According to r²SCAN, triclinic Cr5 Mg2 S7 (P1, triclinic) has a net magnetic moment μ of 0.00 μ_B/atom.
At the r2SCAN+rVV10 level, monoclinic Li2 O11 V4 (C2/m, monoclinic) shows a formation energy from the elements of -2.51 eV atom⁻¹.
According to r²SCAN, SrCa2WO6 (P-1) has a calculated density of 5.10 g cm⁻³, a formation energy with respect to competing phases of 42 meV per atom and a cohesion energy of 6.12 eV atom⁻¹.
According to r2SCAN+rVV10, Na3ScCl6 (P42/mmc) has a net magnetic moment μ of 0.00 μ_B/atom.
According to HSE, Fe8Si3O16 (Pm) has a maximum local magnetic moment of 3.94 μ_B, a saturation magnetization of 1.10 T and an E(lowest non-FM order) − E(FM) of -81 meV per magnetic atom.
According to r²SCAN, orthorhombic Pb1 Pt1 Te1 (Pca2₁, orthorhombic) has a net magnetic moment μ of 0.00 μ_B/atom.
At the r²SCAN level, rhombohedral Fe2 Ni1 O6 Ti1 (R3, rhombohedral) shows a formation energy from the elements of -2.04 eV atom⁻¹.
At the r²SCAN level, monoclinic O7 Si2 V2 (C2/m, monoclinic) shows a net magnetic moment μ of 0.00 μ_B/atom.
According to r2SCANh, rhombohedral perovskite LaAlO₃ has a net magnetic moment μ of 0.00 μ_B/atom.
At the GGA-PBE level, hexagonal C4 Si1 Ta4 Ti1 (P6₃mc, hexagonal) shows a net magnetic moment μ of 0.00 μ_B/atom.
At the r2SCAN+U level, Cr2HF7 (I41md) shows a cell volume per atom of 13.2 A^3/atom.
According to r2SCAN linear response, Monte Carlo, CuFeSe2 (P-42m) has a Néel temperature from linear-response theory of 796 K.